DFT results

Task: estimate the r2SCAN with HSE06 band edges result for interstitial Zn in luzonite Ga3AlAs4 (P-43m) (an ordered alloy, in the growth that favours it most, with chemical potentials relative to the elements of 0 eV for Zn) (remark: a lower state may be missing; the guest may have taken a host atom's site; not checked against measurements).
Answer: defect formation energy at the valence band maximum (q = 0) 2.32 eV and formation energy (E<sub>F</sub> = E<sub>g</sub>/2) 2.32 eV

Task: estimate the r2SCAN+rVV10 with HSE06 band edges result for a C<sub>Cd</sub> center in ordered Mg<sub>0.75</sub>Cd<sub>0.25</sub>Te (P-43m) (an ordered alloy, in the growth that favours it most, with chemical potentials relative to the elements of 0 eV for C and -0.94 eV for Cd) (remark: not checked against measurements).
Answer: defect formation energy at the valence band maximum (q = +2) 3.81 eV, defect formation energy at the valence band maximum (q = +1) 4.24 eV, defect formation energy at the valence band maximum (q = 0) 5.17 eV, defect formation energy at the valence band maximum (q = -1) 7.40 eV, defect formation energy at the valence band maximum (q = -2) 9.84 eV and formation energy (E<sub>F</sub> = E<sub>g</sub>/2) 5.17 eV

Task: estimate the r2SCAN with HSE06 band edges result for a Mn<sub>Ti</sub> center in rhombohedral BaTiO<sub>3</sub> (R3m) (in the growth that favours it most, with chemical potentials relative to the elements of -0.92 eV for Mn and -4.63 eV for Ti) (remark: not checked against measurements).
Answer: defect formation energy at the valence band maximum (q = +2) -0.82 eV, defect formation energy at the valence band maximum (q = +1) -0.11 eV, defect formation energy at the valence band maximum (q = 0) 0.72 eV, defect formation energy at the valence band maximum (q = -1) 3.00 eV, defect formation energy at the valence band maximum (q = -2) 5.50 eV and formation energy (E<sub>F</sub> = E<sub>g</sub>/2) 0.72 eV

Task: estimate the r2SCAN with HSE06 band edges result for Zn on Pb's site in PbZrO3 (Pbam) (on the 4g site with 4 O neighbours at a mean 2.50 Å, in the growth that favours it most, with chemical potentials relative to the elements of -2.18 eV for Zn and -1.39 eV for Pb) (remark: not checked against measurements).
Answer: defect formation energy at the valence band maximum (q = 0) 1.29 eV, defect formation energy at the valence band maximum (q = -1) 4.71 eV, defect formation energy at the valence band maximum (q = -2) 7.76 eV and formation energy (E<sub>F</sub> = E<sub>g</sub>/2) 1.29 eV

Q: What does HSE06 give for an Ag<sub>Si</sub> center in zircon (ZrSiO<sub>4</sub>) (with the pure elements as reservoirs) (remark: not checked against measurements)?
A: The defect formation energy at the valence band maximum (q = -3) is 21.87 eV.

Q: What does r2SCAN+rVV10 with HSE06 band edges give for vanadium (V, which isn't a vacancy) on Mg's site in MgZnSe2 (P-4m2) (an ordered alloy, in the growth that favours it most, with chemical potentials relative to the elements of -1.16 eV for V and -1.95 eV for Mg) (remark: the defect may not keep this charge in a larger cell; an unsure finite-size correction; not checked against measurements)?
A: The defect formation energy at the valence band maximum (q = +3) is -0.34 eV.

Task: estimate the r2SCAN with HSE06 band edges result for a Sb<sub>Zn</sub> center in ordered Mg<sub>0.5</sub>Zn<sub>0.5</sub>O (Pmc2<sub>1</sub>) (an ordered alloy, in the growth that favours it most, with chemical potentials relative to the elements of 0 eV for Sb and -0.81 eV for Zn) (remark: the host itself is unstable; the chemical potentials are unsure; an unsure finite-size correction; not checked against measurements).
Answer: defect formation energy at the valence band maximum (q = +3) -4.27 eV and defect formation energy at the valence band maximum (q = +2) -2.45 eV

Task: estimate the HSE06 result for a Bi<sub>Sc</sub> center in ordered Sc<sub>0.125</sub>Al<sub>0.875</sub>N (Cm) (an ordered alloy, with the pure elements as reservoirs) (remark: a hybrid suits this metal reservoir poorly; not checked against measurements).
Answer: defect formation energy at the valence band maximum (q = -2) 17.80 eV

Q: What does HSE06 give for a La<sub>Sc</sub> center in cubic Sc<sub>2</sub>O<sub>3</sub> (on the 8a site with 6 O neighbours at a mean 2.12 Å, with the pure elements as reservoirs) (remark: a hybrid suits this metal reservoir poorly; not checked against measurements)?
A: The defect formation energy at the valence band maximum (q = +2) is 0.49 eV.

Task: estimate the r2SCAN+rVV10 with HSE06 band edges result for Re on Cd's site in zinc-blende CdTe (F-43m) (in the growth that favours it most, with chemical potentials relative to the elements of 0 eV for Re and -0.79 eV for Cd) (remark: not checked against measurements).
Answer: defect formation energy at the valence band maximum (q = +3) 2.43 eV, defect formation energy at the valence band maximum (q = +2) 2.43 eV, defect formation energy at the valence band maximum (q = +1) 2.74 eV, defect formation energy at the valence band maximum (q = -1) 5.88 eV and formation energy (E<sub>F</sub> = E<sub>g</sub>/2) 3.53 eV

Task: estimate the r2SCAN with HSE06 band edges result for a K<sub>Nb</sub> center in B-Nb<sub>2</sub>O<sub>5</sub> (in the growth that favours it most, with chemical potentials relative to the elements of -3.55 eV for K and -7.36 eV for Nb) (remark: not converged with the cell's size; not checked against measurements).
Answer: defect formation energy at the valence band maximum (q = +4) 0.87 eV, defect formation energy at the valence band maximum (q = +3) 2.16 eV, defect formation energy at the valence band maximum (q = +2) 3.91 eV, defect formation energy at the valence band maximum (q = +1) 5.39 eV, defect formation energy at the valence band maximum (q = 0) 6.63 eV and defect formation energy at the valence band maximum (q = -1) 8.28 eV

Q: What does r2SCAN with HSE06 band edges give for a P<sub>i</sub> center in zinc tin oxide (Zn<sub>2</sub>SnO<sub>4</sub>) (P4<sub>1</sub>22) (in the growth that favours it most, with chemical potentials relative to the elements of -1.92 eV for P) (remark: a lower state may be missing; not checked against measurements)?
A: The defect formation energy at the valence band maximum (q = +1) is 2.78 eV.

Task: estimate the r2SCAN+rVV10 with HSE06 band edges + a hydrogenic model with r2SCAN's band mass result for a Pb<sub>Bi</sub> center in rhombohedral Bi<sub>2</sub>Te<sub>3</sub> (in the growth that favours it most, with chemical potentials relative to the elements of -0.97 eV for Pb and -0.67 eV for Bi) (remark: not checked against measurements).
Answer: defect formation energy at the valence band maximum (q = 0) 0.53 eV

Task: estimate the r2SCAN with HSE06 band edges result for an Y<sub>Zn</sub> center in cubic ZnS (in the growth that favours it most, with chemical potentials relative to the elements of -3.08 eV for Y and 0 eV for Zn) (remark: not checked against measurements).
Answer: defect formation energy at the valence band maximum (q = +1) -0.46 eV, defect formation energy at the valence band maximum (q = -1) 6.33 eV and formation energy (E<sub>F</sub> = E<sub>g</sub>/2) 1.23 eV

Q: What does r2SCAN with HSE06 band edges give for a Cr<sub>i</sub> center in ordered In<sub>0.125</sub>Al<sub>0.875</sub>N (Cm) (an ordered alloy, with chemical potentials relative to the elements of -1.55 eV for Cr) (remark: a lower state may be missing; an unsure finite-size correction; not checked against measurements)?
A: The defect formation energy at the valence band maximum (q = +4) is -0.10 eV.

Q: What does r2SCAN with HSE06 band edges give for Re on Dy's site in Dy2O3 (Ia-3) (on the 8a site with 6 O neighbours at a mean 2.28 Å, in the growth that favours it most, with chemical potentials relative to the elements of 0 eV for Re and -5.42 eV for Dy) (remark: the guest's 4f shell is frozen; not checked against measurements)?
A: The defect formation energy at the valence band maximum (q = +3) is -5.84 eV, the defect formation energy at the valence band maximum (q = +2) is -4.00 eV, the defect formation energy at the valence band maximum (q = +1) is -1.66 eV, the defect formation energy at the valence band maximum (q = 0) is 2.75 eV, the defect formation energy at the valence band maximum (q = -1) is 8.04 eV and the formation energy (E<sub>F</sub> = E<sub>g</sub>/2) is 1.07 eV.

Q: What does r2SCAN with HSE06 band edges + a polaron self-interaction correction give for an Ag<sub>Zn</sub> center in ordered ZnSe<sub>0.25</sub>S<sub>0.75</sub> (P-43m) (an ordered alloy, in the growth that favours it most, with chemical potentials relative to the elements of -0.18 eV for Ag and -1.66 eV for Zn) (remark: not checked against measurements)?
A: The defect formation energy at the valence band maximum (q = 0) is 1.03 eV.

Q: What does r2SCAN with HSE06 band edges give for a Mn<sub>Zr</sub> center in ordered Hf<sub>0.5</sub>Zr<sub>0.5</sub>O<sub>2</sub> (Cmmm) (in the growth that favours it most, with chemical potentials relative to the elements of -4 eV for Mn and -9.04 eV for Zr) (remark: the host itself is unstable; the chemical potentials are unsure; not checked against measurements)?
A: The defect formation energy at the valence band maximum (q = +2) is 0.50 eV, the defect formation energy at the valence band maximum (q = +1) is 0.89 eV, the defect formation energy at the valence band maximum (q = 0) is 0.84 eV, the defect formation energy at the valence band maximum (q = -1) is 3.19 eV, the defect formation energy at the valence band maximum (q = -2) is 6.15 eV and the formation energy (E<sub>F</sub> = E<sub>g</sub>/2) is 0.54 eV.

Q: What does r2SCAN with HSE06 band edges give for interstitial Si in cubic La2O3 (Ia-3) (in the growth that favours it most, with chemical potentials relative to the elements of -0.28 eV for Si) (remark: a lower state may be missing; an unsure finite-size correction; not checked against measurements)?
A: The defect formation energy at the valence band maximum (q = +4) is -11.42 eV and the formation energy (E<sub>F</sub> = E<sub>g</sub>/2) is -1.57 eV.

Q: What does HSE06 give for a W<sub>i</sub> center in Si<sub>2</sub>ON<sub>2</sub> (Cmc2<sub>1</sub>) (with the pure elements as reservoirs) (remark: a lower state may be missing; a hybrid suits this metal reservoir poorly; not checked against measurements)?
A: The defect formation energy at the valence band maximum (q = +3) is 0.21 eV.

Q: What does r2SCAN with HSE06 band edges + a hydrogenic model with r2SCAN's band mass give for interstitial Li in wurtzite InN (P63mc) (with chemical potentials relative to the elements of -0.84 eV for Li) (remark: an unsure finite-size correction; a lower state may be missing; not checked against measurements)?
A: The defect formation energy at the valence band maximum (q = 0) is -0.16 eV.

Task: estimate the r2SCAN with HSE06 band edges result for a Ti<sub>Mg</sub> center in ordered Mg<sub>0.25</sub>Zn<sub>0.75</sub>Se (P-43m) (an ordered alloy, in the growth that favours it most, with chemical potentials relative to the elements of -0.95 eV for Ti and -1.26 eV for Mg) (remark: not checked against measurements).
Answer: defect formation energy at the valence band maximum (q = +2) -1.58 eV, defect formation energy at the valence band maximum (q = +1) -0.71 eV, defect formation energy at the valence band maximum (q = 0) 0.96 eV and formation energy (E<sub>F</sub> = E<sub>g</sub>/2) 0.61 eV

Task: estimate the r2SCAN with HSE06 band edges result for a Ca<sub>Ge</sub> center in rutile GeO<sub>2</sub> (P4<sub>2</sub>/mnm) (in the growth that favours it most, with chemical potentials relative to the elements of -6.25 eV for Ca and -3.25 eV for Ge) (remark: not checked against measurements).
Answer: defect formation energy at the valence band maximum (q = -2) 8.47 eV and formation energy (E<sub>F</sub> = E<sub>g</sub>/2) 4.72 eV

Task: estimate the r2SCAN with HSE06 band edges result for a Fe<sub>i</sub> center in rhombohedral perovskite LaAlO<sub>3</sub> (in the growth that favours it most, with chemical potentials relative to the elements of 0 eV for Fe) (remark: a lower state may be missing; not checked against measurements).
Answer: defect formation energy at the valence band maximum (q = +3) -2.15 eV, defect formation energy at the valence band maximum (q = +2) -0.41 eV, defect formation energy at the valence band maximum (q = +1) 2.44 eV, defect formation energy at the valence band maximum (q = 0) 5.96 eV, defect formation energy at the valence band maximum (q = -2) 17.44 eV and formation energy (E<sub>F</sub> = E<sub>g</sub>/2) 4.91 eV